First-principles data

formula & space group & functional & B$_0$ [GPa] & measured \\
\hline
monoclinic K$_3$La$_2$BiS$_6$ & C2/m & r2SCAN+rVV10 & 43 & - \\
tetragonal Y$_2$ScAlC & P4/mmm & r²SCAN & 90 & - \\
tetragonal AgIn$_4$AlSe$_8$ & P$\bar{4}$2m & r2SCAN+rVV10 & 34 & - \\
Er2Ni2In & Cmmm & r²SCAN & 89 & - \\
monoclinic BiInS$_2$ & C2/m & r2SCAN+rVV10 & 49 & - \\
monoclinic V$_7$P$_4$ & C2/m & r²SCAN & 212 & - \\
Ca2MgPt4Al3 & P-4m2 & r²SCAN & 108 & - \\
orthorhombic Ni$_5$IrCu$_2$ & Immm & r²SCAN & 216 & - \\
hexagonal ScAg$_3$Al$_2$ & P6$_3$/mmc & r²SCAN & 98 & - \\
cubic YMgZnGa & F$\bar{4}$3m & r²SCAN & 65 & - \\
tetragonal BaSrMo$_2$O$_8$ & I$\bar{4}$m2 & r²SCAN & 60 & - \\
rhombohedral Ba$_2$AuP & R3m & r2SCAN+rVV10 & 29 & - \\
orthorhombic Mg$_{14}$FeCrO$_{16}$ & Pmmm & r2SCAN+U & 167 & - \\
orthorhombic Er$_2$Pt & Pnma & r²SCAN & 80 & - \\
C14H15ClO2 & P21 & r2SCAN+rVV10 & 10 & - \\
tetragonal ZnSnAs$_2$ & P$\bar{4}$m2 & r2SCAN+rVV10 & 66 & - \\
monoclinic BaMnB$_2$O$_5$ & P2$_1$/c & r2SCAN+U & 77 & - \\
hexagonal La$_3$AuGeS$_7$ & P6$_3$ & r²SCAN & 66 & - \\
TiNi4Pt & F-43m & r²SCAN & 227 & - \\
fcc Ca & - & r²SCAN & 18 & bulk modulus 17.5 GPa (298 K) \\
tetragonal La$_2$ZnN$_2$ & I4/mmm & r²SCAN & 106 & - \\
tetragonal Nb$_4$Rh$_5$As$_5$ & I$\bar{4}$ & r²SCAN & 162 & - \\
tetragonal AgZn$_2$InTe$_4$ & I$\bar{4}$2m & r2SCAN+rVV10 & 48 & - \\
cubic ScRhIrAl & F$\bar{4}$3m & r²SCAN & 196 & - \\
tetragonal MgRh$_4$In$_3$ & I4/mmm & r²SCAN & 162 & - \\
C12H8CuN2O4 & Cc & r2SCAN+rVV10 & 21 & - \\
hexagonal Hf$_3$Ti$_3$CoTe$_2$ & P$\bar{6}$2m & r²SCAN & 131 & - \\
SrAlO(BO3) & Pccn & r²SCAN & 72 & - \\
cubic MgNiIrAl & F$\bar{4}$3m & r²SCAN & 156 & - \\
monoclinic Ca$_2$BiF & P2$_1$/c & r2SCAN+rVV10 & 44 & - \\
cubic HfCuAuZn & F$\bar{4}$3m & r²SCAN & 150 & - \\
orthorhombic WPt$_2$ & Immm & r²SCAN & 316 & - \\